DFT results

## GeSnSe4, sheet
DFT-PBE results
remark: doubtful: the gap is so narrow that the bands may be inverted
hole mass (harmonic mean over directions): 0.364 m_e

## ZrSiN$_2$O (Cc, monoclinic)
DFT (LDA) results
remark: doubtful
hole mass (harmonic mean over directions): 1.868 m_e

## ZnSnO$_2$ (P4/nmm, tetragonal)
PBE+D3(BJ) results
hole mass (harmonic mean over directions): 0.654 m_e

## CaZn3O4 (I-42m), +1% uniaxial strain along [100]
GLLB-SC results
hole mass (harmonic mean over directions): 1.385 m_e

## Sc$_2$GaAlN$_4$ (R3m, rhombohedral), under 9 GPa
mBJ results
hole mass (harmonic mean over directions): 0.861 m_e

## Al4AsSb3 (Cm)
DFT-PBE results
hole mass (harmonic mean over directions): 0.180 m_e

## ZnGeO$_2$ (P4mm, tetragonal)
DFT (LDA) results
remark: doubtful
hole mass (harmonic mean over directions): 0.878 m_e

## YNbO4 (P-421m)
DFT-PBEsol results
hole mass (harmonic mean over directions): 2.535 m_e

## Cs$_2$Au$_2$I$_3$Cl$_3$ (Fmm2, orthorhombic), -2.4% uniaxial strain parallel to [001]
DFT-PBE results
hole mass (harmonic mean over directions): 0.229 m_e
uniaxial stress, positive in tension: -0.378 GPa

## PbCd$_2$S$_3$ (Cc, monoclinic), -1.2% uniaxial strain parallel to [010]
DFT-PBEsol results
remark: doubtful
hole mass (harmonic mean over directions): 1.043 m_e

## Zr$_3$Si$_5$C$_8$ (P3m1, trigonal), +1% uniaxial strain parallel to [0001]
RPBE results
hole mass (harmonic mean over directions): 0.371 m_e

## LaYAlGaO$_6$ (R3, rhombohedral), +3% (0001) biaxial strain
DFT-PBE results
hole mass (harmonic mean over directions): 1.074 m_e
energy relative to the unstrained cell: 23.26 meV/atom
mean in-plane stress, positive in tension: 10.76 GPa

## Al4P3As (Amm2)
WC results
hole mass (harmonic mean over directions): 0.292 m_e

## AgTaO$_3$ (R$\bar{3}$c, rhombohedral), uniaxial strain ∥ [1$\bar{1}$00]: +4.5%, transverse dimensions constant
DFT (LDA) results
remark: doubtful
hole mass (harmonic mean over directions): 1.277 m_e

## TaNbO$_5$ (P2$_1$/m, monoclinic), strained +1.12% in shear between [100] and [010]
DFT-PBE results
hole mass (harmonic mean over directions): 2.246 m_e

## MgCd$_2$ZnTe$_4$ (Cm, monoclinic)
vdW-DF-C09 results
hole mass (harmonic mean over directions): 0.225 m_e

## CsCu2Br3 (Cmcm), on the lattice of CsCu2Cl3
revTPSS results
hole mass (harmonic mean over directions): 1.612 m_e

## Pb3ZrTi2O9 (Pm), -1.5% uniaxial strain along [010], other dimensions held
DFT-PBEsol results
remark: doubtful
hole mass (harmonic mean over directions): 0.479 m_e

## GeSi$_2$N$_4$ (R3m, rhombohedral), +2.4% uniaxial strain parallel to [1$\bar{1}$00]
DFT-PBE results
hole mass (harmonic mean over directions): 0.839 m_e
uniaxial stress, positive in tension: 11.80 GPa

## BaSrZr$_2$O$_6$ (Cmcm, orthorhombic)
DFT-r2SCAN results
remark: doubtful
hole mass (harmonic mean over directions): 2.077 m_e

## La$_3$Si$_2$N$_3$O$_4$ (Immm, orthorhombic)
revTPSS results
hole mass (harmonic mean over directions): 0.916 m_e

## AuBiF$_4$ (Cmmm, orthorhombic)
RPBE results
remark: doubtful: it relaxed to a cell whose proportions differ from the given one's by over 8%
hole mass (harmonic mean over directions): 3.709 m_e

## SnWO$_5$ (C2, monoclinic)
DFT-PBEsol results
hole mass (harmonic mean over directions): 3.030 m_e

## PbCaZr$_2$O$_6$ (Cmmm, orthorhombic)
DFT-r2SCAN results
hole mass (harmonic mean over directions): 0.534 m_e